## GeSn<sub>3</sub> (P-4m2, #115), absolute temperature 300 K
r2SCAN meta-GGA results
frequency below which heat is carried (50%): 34 cm-1
frequency below which heat is carried (90%): 78 cm-1

## CuH10C10P2O2I (C2)
r2SCAN and r2SCAN+rVV10 results
static permittivity: 4.0

## Ge2HoPd2 (I4/mmm, no. 139)
r2SCAN meta-GGA results
superconducting temperature at other mu star without 4f moments (0.10): 1.8 K
superconducting temperature at other mu star without 4f moments (0.16): 0.66 K

## Ag<sub>5</sub>Al<sub>3</sub> (C2/m, #12)
r2SCAN meta-GGA results
phonon-limited resistivity at 300 K: 7.5 μΩ cm

## ZnAlAsS (R3m), at 600 K
r2SCAN meta-GGA results
lattice thermal conductivity (a): 7.7 W/(m K)
lattice thermal conductivity (b): 7.7 W/(m K)
lattice thermal conductivity (c): 7.6 W/(m K)

## RbLi(NH2)2 (Pnma)
HSE06 hybrid DFT results
electronic permittivity: 2.70
refractive index: 1.64
birefringence: 0.029
reflectance below the gap: 0.059
electronic polarisability: 7.08 Å³ per formula unit

## LiYbAlF6 (P-31c)
r2SCAN + SOC results
remark: The undoped crystal's own electrons and holes change the coefficient by 10 μV/K or more up to 10²¹ per cm³ at 300 K, up to 10²¹ at 600 K and up to 10²¹ at 900 K, and the second set's often at heavier doping and lower temperature too. Those values, of which some even have their sign reversed, hang on the overlap, and on giving electrons and holes the same relaxation time. r2SCAN can close a real gap. HSE06 gives these bands a gap of 2.28 eV; The holes are so heavy that they may hop rather than move in bands, which the calculation assumes
undoped Seebeck coefficient with scattering by density of states (300 K): -29 μV/K
undoped Seebeck coefficient with scattering by density of states (600 K): -35 μV/K
undoped Seebeck coefficient with scattering by density of states (900 K): -38 μV/K

## AgF<sub>6</sub>Pd (P-1, #2)
r2SCAN meta-GGA results
energy of formation: -1.42 eV/atom